{"formula": "monoclinic ZrO2", "sg": "P21/c", "case": "substitutional molybdenum impurity at the zirconium site, charge 0, spin 1, about C1 symmetry, nucleus: Mo with 7 O at 2.02 to 2.21 Å, part of the defect and with the most spin", "xc": "PBEsol on HSE06 geometries", "remark": "transition-metal guests' couplings missed their lab check; the orbital term is left out, and may be large", "isotropic ⁹⁵Mo hyperfine coupling a [MHz]": 61.7, "axial ⁹⁵Mo hyperfine coupling b (A∥ = a + 2b) [MHz]": -9.11}